DFT results

Crystal, Space group, Case, Theory, Remark, Result, measured
ordered Ga0.2Al0.8P0.2Sb0.8(11-20) surface, "R3m, #160", slab thickness = 8.5 Å, PBEsol, -, surface energy 0.58 J/m2, -
MgCd2ZnS4, P3m1, "(11-20) surface, 4.0 Å film", HSE06@PBE, -, computed smallest direct gap 3.822 eV, -
MnP(001) surface, "Pnma, #62", slab thickness = 5.8 Å, PBEsol, -, work function 5.03 eV, -
GeSi3C3Sn, "P3m1, #156", "neutral C vacancy (V_C) (next to 4 Si), supercell size: 32 atoms, reference: pure elements", PBEsol, doubtful: it includes the strain energy of another functional's geometry, defect formation energy -0.80 eV, -
C40 CrSi2(0001) surface, -, slab thickness = 4.2 Å, optB86b-vdW, -, work function 4.72 eV, CrSi2 (P6222): work function 3.7 eV
CuO, P63mc, -, LDA, -, density of states within about 0.2 eV of the Fermi level 1.055 states/eV per atom; mean Fermi velocity 2.401 10⁵ m/s, -
BiLiCl6, "R-3, #148", "Ni substitutional on Li (Ni_Li), 1 out of 4", WC, doubtful: it includes the strain energy of another functional's geometry, substitution energy 1.79 eV, -
ordered YSc0.5In0.5N2(11-20) surface, "R-3m, #166", slab thickness = 8.3 Å, LDA, -, electron affinity 3.04 eV, -